DFT results

formula & space group & case & method & remark & result \\
\hline
zinc blende gallium antimonide & - & - & PET-OMat-S+D3(BJ) (machine-learned potential) & - & mean atomic volume 29 Å³/atom \\
MnPtSb & - & film, in (110) orientation,, about 11 Å thick & PBE & - & length of lattice vector a 4.406 angstrom; cell parameter along the b axis 6.231 angstrom; ⟨d$_{NN}$⟩ 2.642 angstrom; thickness between the outermost atoms 9.178 angstrom \\
β-zirconium nitride chloride & - & free-standing 2D crystal, 2 layers & LDA & - & m$_{e}$* 0.58 m_e \\
HfTaNbC$_{3}$ & P3m1 & - & LDA & - & electronic density of states near the Fermi level (within about 0.4 eV) 0.294 states/eV per atom \\
Ti$_{2}$Ag & I4/mmm & - & WC & - & electronic density of states near the Fermi level (within about 0.2 eV) 0.716 states/eV per atom; mean magnitude of the group velocity on the Fermi surface 3.329 10⁵ m/s \\
chalcopyrite magnesium silicon arsenide & - & substitutional P on the As site (PAs), 1 in 16 & optB88-vdW & doubtful: it includes the strain energy of another functional's geometry & substitutional energy -0.3 eV \\
ZrGe$_{2}$Si$_{3}$N$_{8}$ & C2/m & - & AM05 & doubtful & hole effective mass (harmonic mean over directions) 0.888 m_e \\
Sr$_{4}$AlTaO$_{8}$ & C2/m & substitutional N on the O site (NO) (next to 1 Ta), 12.5% N & PBE & doubtful & highest spin magnetic moment among all atomic sites 0.558 μ_B \\